Crystal  Theory  Shortest bond from adsorbate Br to surface W [Å]  Longest C-Si bond length within the adsorbate [Å]  Si-Br bond length within the adsorbate [Å]
SiBr(CH3)3(ads) on W(110)  rev-vdW-DF2  2.77  1.87  2.35